A neutral interstitial He atom in Ta$_{3}$Nb$_{2}$Au (P4/mmm) (supercell size: 24 atoms) was studied in PBEsol, where its DOS within ~0.4 eV of E$_{F}$ equals 0.836 states/eV per atom.

Within LDA, Bi substituting for Ge in wurtzite-stannite Cu2CdGeS4 (Pmn21) (1 in 4) (remark: doubtful: it includes the strain energy of another functional's geometry) is found to have a substitutional energy of 1.56 eV.

Within LDA, Pd$_{7}$In$_{3}$ (C2/m) is found to have a calculated VBM–CBM gap of 0.00 eV.

Within rMS-RPBEl, a (10-10) film of Ca$_{2}$Au$_{6}$Sb (around 11 Å in thickness, indices relative to the ordered structure's axes) is found to have a vacuum work function of 3.64 eV.

Within MS-PBEl, a neutral Rh monovacancy (site 1 of 2) in IrRh$_{4}$Al$_{5}$ (P4/mmm) (40-atom supercell, referenced to the pure elements) (remark: doubtful: it includes the strain energy of another functional's geometry) is found to have an E$_{form}$ of 2.49 eV.

Au$_{8}$Ag$_{3}$Ga$_{2}$ (Cmmm) was studied in PBEsol, where its formation energy from the elements equals -0.04 eV per atom.

A (10-10) film of CoPt (about 9 Å thick, with Al for the outermost Pt) was studied in HSE03, where its magnetization M equals 1.09 μB per atom.

Within HSE06, the (100) surface of Cs2CuAuCl6 (I4/mmm) (3.6 Å film) is found to have a mean nearest-neighbour (NN) spacing of 2.495 Å, a film thickness (nucleus to nucleus) of 3.231 Å and a minimum interatomic distance of 2.099 Å.

Within LDA, Hg substituting for Al (site 2 of 2) in Ga3Al4N7 (C2/m) (1 in 16) (remark: doubtful: it includes the strain energy of another functional's geometry) is found to have a substitutional energy of 8.40 eV.

InN (indium(III) nitride) (F$\bar{4}$3m) was studied in HISS, where its calculated largest eigenvalue gap in the neighborhood of the Fermi level equals 1.312 eV and its calculated energy of the lowest unoccupied state relative to the highest occupied state equals 1.312 eV. In the lab, it shows a band gap of 0.61 eV (zincblende, direct).

Within LDA, MnIr3Al2 (P-3m1) is found to have a DOS within ~0.2 eV of E$_{F}$ of 0.358 states/eV per atom, an electron spin polarization in an energy window around E$_{F}$ of 92.77 % and a maximum local spin moment of 3.273 Bohr magnetons.

The (110) surface of Mg2PtSn (P4/mmm) (8.9 Å film) was studied in vdW-DF2, where its vacuum work function equals 4.34 eV.

Within PBEsol, a (101) slab of Ti$_{5}$MnRh$_{4}$ (P4/mmm) (film thickness 11.6 Å) is found to have a DOS within ~0.2 eV of E$_{F}$ of 0.828 states/eV per atom, an electron spin polarization in an energy window around E$_{F}$ of 2.24 % and a maximum local spin moment of 0.656 Bohr magnetons.

Within AM05, a Cd substitutional on Tl in Li$_{3}$Tl (Fm$\bar{3}$m) (on 1 of 8 sublattice sites) (remark: doubtful: it includes the strain energy of another functional's geometry) is found to have a substitutional energy of 0.28 eV.

Within rev-vdW-DF2, a (010) slab of Ag$_{2}$In (Pnma) (film thickness 8.4 Å) (remark: doubtful: it includes the strain energy of another functional's geometry) is found to have a surface formation energy of 0.87 J/m^2.

MgAgBi (P4/nmm) was studied in PBEsol, where its mean atomic volume equals 23.1 Å3/atom.

Within MACE-MPA-0 (machine-learned potential), ScMnFeB$_{2}$ (I$\bar{4}$m2) is found to have a C$_{44}$ of 107.5 GPa and a VRH Poisson's ratio of 0.267.

Within PET-MAD-S 1.6 (machine-learned potential), a (11$\bar{2}$0) slab of Hg$_{2}$ZnSe$_{3}$ (P3m1) (film thickness 10.5 Å) is found to have a surface formation energy of 0.23 J/m^2.

A Sc substitutional on Zr (site 1 of 2) in Zr$_{4}$TiC$_{5}$ (C2/m) (on 1 of 12 sublattice sites) was studied in HSE12s, where its DOS within ~0.4 eV of E$_{F}$ equals 0.134 states/eV per atom.

A (001) slab of Sr$_{4}$Ag (I4/m) (film thickness 6.0 Å) was studied in PBEsol, where its vacuum work function equals 2.79 eV.

A Fe substitutional on Ni (site 2 of 2) in Ni$_{2}$AgCuIn$_{8}$ (P422) (on 1 of 4 sublattice sites) was studied in r2SCAN, where its substitutional energy equals 0.84 eV.

Within PBEsol, the (11-20) surface of CsPbTlBr6 (P312) (3.8 Å film) is found to have an IP of 6.39 eV.

Fe$_{2}$Cu$_{4}$AlIn$_{7}$ (C2) was studied in PET-OMat-S (machine-learned potential), where its compression modulus equals 70 GPa.

Within r2SCAN-L, Mo$_{3}$Pt$_{2}$Cu$_{3}$ (P$\bar{4}$m2) is found to have a DOS within ~0.4 eV of E$_{F}$ of 0.644 states/eV per atom.

Within LDA, the (100) surface of Ag2S3 (Fdd2) (15.0 Å film) is found to have a CBM depth below vacuum of 4.67 eV.

A neutral Pd monovacancy (next to 4 Al and 8 Pd) in MoPd$_{6}$Al (P4/mmm) (32-atom supercell, referenced to the pure elements) was studied in OFR2 (remark: doubtful: it includes the strain energy of another functional's geometry), where its E$_{form}$ equals 1.66 eV.

Within PET-OMAD-S (machine-learned potential), Cd$_{3}$ZnTe$_{4}$ (Pmc2$_{1}$) is found to have a lowest Γ-point phonon frequency excluding acoustic modes (imaginary reported as negative) of 22.71 cm-1.

Zr$_{2}$Ti$_{2}$Si$_{3}$GeTe$_{4}$ (Fmm2) was studied in HISS (remark: doubtful: it relaxed to a cell whose proportions differ from the given one's by over 8%), where its calculated VBM–CBM gap equals 0.00 eV.

A (110) slab of Pt$_{4}$Ni$_{5}$ (C2/m) (film thickness 13.3 Å) was studied in r2SCAN, where its calculated VBM–CBM gap equals 0.00 eV.

V$_{6}$CrOsRu$_{4}$ (Immm) was studied in r2SCAN, where its shear sound speed (polycrystalline) equals 3.390 km s⁻¹ and its Θ$_{D}$ (elastic) equals 478.5 K.

Within r2SCAN, Ti$_{2}$Si$_{3}$C$_{5}$ (Imm2) is found to have an a-axis lattice constant of 3.152 Å, a unit-cell parameter b of 16.33 Å and a lattice parameter c of 4.431 Å.

Within PBEsol, a Cl substitutional on Se (site 1 of 2) in MgAg$_{2}$SiSSe$_{3}$ (Cm) (on 1 of 12 sublattice sites) is found to have a substitutional energy of 0.40 eV.